Crystal; System; Theory; Remark; Result
hafnon (HfSiO4); vacancy–F defect pair (V_{O}–F_{O}), charge +3, atom: O with 2 Si at 1.70 to 1.72 Å and 2 Hf at 2.35 to 2.52 Å, 1.7 Å from the defect; r2SCAN ΔSCF; such values missed their lab check; "EB(O 1s) − EB(O 1s, perfect crystal) 2.97 eV; initial-state contribution to the O 1s core-level shift relative to the perfect crystal 2.80 eV; core-hole screening component of the oxygen 1s XPS chemical shift vs. the defect-free crystal 0.17 eV"
amorphous ternary oxide containing indium and zinc in a mole ratio of 5 to 1; O atom (neighbours In at 2.08 Å (which has 6 O), In at 2.17 Å (6 O), In at 2.28 Å (5 O), In at 2.29 Å (6 O)), quenched, defect-free, sample ID 7; HSE06 ΔSCF on r2SCAN geometries; "not checked against measurements; a learned potential made the glass"; XPS chemical shift ΔEb of the O 1s level relative to its mean in the defect-free film 0.12 eV